Simulation summary

Q: What does ωB97M-V//ωB97X-D3(BJ) give for gaseous Ag(NH3) (name: amminesilver)?
A: The Ag 5s weight in the excess-electron MO of the fragmented anion is 98 % and the r_rms of the excess-electron orbital (fragmented anion) is 2.4 Å.